DFT results

We ran DFT-PBE on AuCu3-type LaPd₃ (biaxially strained by -3.6% in the (001) plane, cell otherwise fixed) (remark: doubtful) and found that its density of states within about 0.2 eV of the Fermi level is 0.235 states/eV per atom.